{"formula": "GaS (0001)/cubic ZrO2 (111) interface, lattice match 2", "xc": "r2SCAN+rVV10", "work of separation [J/m²]": 0.279, "shortest distance across [Å]": 3.09, "interface dipole [eV]": 0.0201}
{"formula": "BaSnO3 (100)/MgSb2O6 (100) interface", "xc": "r2SCAN+rVV10", "work of separation [J/m²]": 1.57, "shortest distance across [Å]": 1.90, "interface dipole [eV]": -2.16}